First-principles data

compound & symmetry & functional & result \\
\hline
zinc-blende CaTe & - & r²SCAN+rVV10 & magnetization M 0.0 μB per atom \\
Ir2Zr3Y & Pmc21, #26 & r2SCAN meta-GGA & E_form -0.8 eV atom⁻¹ \\